First-principles data

amorphous SiO2 with a surface OH concentration of 4.1 per nm², reaction O-H* + O-VOCl2* → (O)2VOCl* + HCl (later ligand exchange; following O-H* + VOCl3 → O-VOCl2* + HCl; the grafted V is bonded to one O of the surface), 1.45 nm² cell by r²SCAN+rVV10 (remark: one patch of a glass that a learned potential made) -> bond distance of the new V-O bond in the product state 1.78 Å